Simulation summary

[transition-state theory on PBEsol with r²SCAN+rVV10's prefactor] single copper adatom on Mo(110) whose surface layer is a quarter Ge (remark: not checked against measurements; the added element's arrangement is assumed; the prefactor is assumed, and may be tenfold off): rate per path of the adatom exchange mechanism with a surface-layer atom at 25 °C = 0.41 s⁻¹, rate per path of the adatom exchange mechanism with a surface-layer atom at 100 °C = 140 s⁻¹, rate per path of the adatom exchange mechanism with a surface-layer atom at 250 °C = 110000 s⁻¹, rate per path of the adatom exchange mechanism with a surface-layer atom at 400 °C = 4.2e+06 s⁻¹
[transition-state theory on RPBE with r²SCAN+rVV10's prefactor] single molybdenum adatom on Cu(111) whose surface layer is a quarter In (remark: not checked against measurements; functionals disagree on its spin; the added element's arrangement is assumed; the prefactor is assumed, and may be tenfold off): rate per path of the adatom exchange mechanism with a surface-layer atom at 25 °C = 1.2 s⁻¹, rate per path of the adatom exchange mechanism with a surface-layer atom at 100 °C = 350 s⁻¹, rate per path of the adatom exchange mechanism with a surface-layer atom at 250 °C = 220000 s⁻¹, rate per path of the adatom exchange mechanism with a surface-layer atom at 400 °C = 7.6e+06 s⁻¹
[transition-state theory on r²SCAN+rVV10] ruthenium adatom on tungsten (100) (remark: this method missed its lab check on barriers; the slab's magnetism may be an artefact; the prefactor is assumed, and may be tenfold off): rate per path of the adatom exchange mechanism with a surface-layer atom at 25 °C = 4.2e-19 s⁻¹, rate per path of the adatom exchange mechanism with a surface-layer atom at 100 °C = 6.4e-13 s⁻¹, rate per path of the adatom exchange mechanism with a surface-layer atom at 250 °C = 7.1e-06 s⁻¹, rate per path of the adatom exchange mechanism with a surface-layer atom at 400 °C = 0.058 s⁻¹
[transition-state theory on PBEsol] single ruthenium adatom on Ta(110) whose surface layer is a quarter Cr (remark: not checked against measurements; the added element's arrangement is assumed; the prefactor is assumed, and may be tenfold off): rate per path of the adatom exchange mechanism with a surface-layer atom at 25 °C = 51 s⁻¹, rate per path of the adatom exchange mechanism with a surface-layer atom at 100 °C = 6900 s⁻¹, rate per path of the adatom exchange mechanism with a surface-layer atom at 250 °C = 1.8e+06 s⁻¹, rate per path of the adatom exchange mechanism with a surface-layer atom at 400 °C = 4e+07 s⁻¹